DFT results

| Crystal | Case | Method | Remark | E_ads for reactive adsorption from the gas phase (negative if exothermic) [eV] |
|---|---|---|---|---|
| HNEt2 adsorbed on α-quartz SiO2(0001) with 9.7 geminal silanols per nm² | coverage 0.70 per nm², reacted: C4H12N (with H from the surface, unbound) | rev-vdW-DF2//r²SCAN+rVV10 | the same calculation in r2SCAN+rVV10 missed its lab check; other products may be lower | -0.92 |
| Cl2 adsorbed on bare monoclinic HfO2(-111) | coverage 0.76 per nm², reacted: split into Cl (on O) and Cl (on Hf), 1 Cl-Cl bond opened | rev-vdW-DF2//r²SCAN+rVV10 | not checked against measurements; other products may be lower | -1.20 |